r2SCAN meta-GGA gives trigonal ordered Sc0.75Al0.25N in P3m1, trigonal (remark: the magnetic order is undecided) a largest atomic magnetic moment of 0.29 μB, a net magnetization of 0.01 T, an abs((N_↑ − N_↓)/(N_↑ + N_↓)) at EF of 56 % and an E(lowest non-FM order) − E(FM) of 1 meV per magnetic atom. r2SCAN meta-GGA gives monoclinic Ru2SiO6 in P21, monoclinic a largest atomic magnetic moment of 0.82 μB, a net magnetization of 0.00 T and an abs((N_↑ − N_↓)/(N_↑ + N_↓)) at EF of 0.00 %. r²SCAN+rVV10 gives BiZn2Mn2GaTe4 in Imm2 a largest atomic magnetic moment of 4.33 μB, a net magnetization of 0.00 T and an E(lowest non-FM order) − E(FM) of -65 meV per magnetic atom. r²SCAN+U+rVV10 gives triclinic Hg2MnF6 in P-1, triclinic a largest atomic magnetic moment of 3.26 μB, a net magnetization of 0.00 T and an E(lowest non-FM order) − E(FM) of -15 meV per magnetic atom. r2SCAN meta-GGA gives tetragonal LaTh3Co8 in P-4m2, tetragonal a largest atomic magnetic moment of 1.51 μB, a net magnetization of 0.45 T, an abs((N_↑ − N_↓)/(N_↑ + N_↓)) at EF of 27 % and an E(lowest non-FM order) − E(FM) of 46 meV per magnetic atom. r²SCANh gives BiFeSiO5 in Cc a largest atomic magnetic moment of 3.89 μB, a net magnetization of 0.00 T and an E(lowest non-FM order) − E(FM) of -112 meV per magnetic atom. r²SCAN+U gives monoclinic BaNi2TiO6 in C2/m, monoclinic (remark: the magnetic order is undecided) a largest atomic magnetic moment of 1.69 μB and an E(lowest non-FM order) − E(FM) of -47 meV per magnetic atom. r2SCAN meta-GGA gives cubic ZrCoRhIn in F-43m, cubic a largest atomic magnetic moment of 1.57 μB, a net magnetization of 0.00 T, an abs((N_↑ − N_↓)/(N_↑ + N_↓)) at EF of 0.00 % and an E(lowest non-FM order) − E(FM) of -61 meV per magnetic atom. r2SCAN meta-GGA predicts that hexagonal ZrTiMoMn3 in P63mc, hexagonal has a largest atomic magnetic moment of 2.82 μB, a net magnetization of 0.00 T and an abs((N_↑ − N_↓)/(N_↑ + N_↓)) at EF of 0.00 %. r2SCAN meta-GGA predicts that tetragonal Sr2ON2 in I41/amd, tetragonal has a largest atomic magnetic moment of 0.25 μB, a net magnetization of 0.00 T and an E(lowest non-FM order) − E(FM) of -66 meV per magnetic atom. r2SCAN meta-GGA predicts that monoclinic FeNi2Ge2 in Cm, monoclinic (remark: the magnetic order is undecided) has a largest atomic magnetic moment of 2.50 μB, a net magnetization of 0.38 T, an abs((N_↑ − N_↓)/(N_↑ + N_↓)) at EF of 3 % and an E(lowest non-FM order) − E(FM) of 0.0 meV per magnetic atom. r²SCAN+D4 predicts that LaIBr in R3m (remark: the magnetic order is undecided) has a largest atomic magnetic moment of 0.34 μB, a net magnetization of 0.10 T and an E(lowest non-FM order) − E(FM) of 0.0 meV per magnetic atom. r2SCAN meta-GGA gives orthorhombic LaFeSi2 in Cmcm, orthorhombic a largest atomic magnetic moment of 2.28 μB, a net magnetization of 0.00 T, an abs((N_↑ − N_↓)/(N_↑ + N_↓)) at EF of 0.00 % and an E(lowest non-FM order) − E(FM) of -22 meV per magnetic atom. r2SCAN meta-GGA gives tetragonal Ba3Fe2Sc2Nb2As2N6S in I4/mmm, tetragonal a largest atomic magnetic moment of 2.82 μB, a net magnetization of 0.00 T, an abs((N_↑ − N_↓)/(N_↑ + N_↓)) at EF of 0.00 % and an E(lowest non-FM order) − E(FM) of -345.1 meV per magnetic atom. r2SCAN meta-GGA predicts that monoclinic Cu2PdGeO5 in P2/m, monoclinic has a largest atomic magnetic moment of 0.57 μB, a net magnetization of 0.00 T, an abs((N_↑ − N_↓)/(N_↑ + N_↓)) at EF of 0.00 % and an E(lowest non-FM order) − E(FM) of -15.9 meV per magnetic atom. r²SCAN+rVV10 predicts that monoclinic SnNb2O5 in C2/m, monoclinic (remark: the magnetic order is undecided) has a largest atomic magnetic moment of 0.32 μB, a net magnetization of 0.01 T, an abs((N_↑ − N_↓)/(N_↑ + N_↓)) at EF of 20 % and an E(lowest non-FM order) − E(FM) of 0.0 meV per magnetic atom.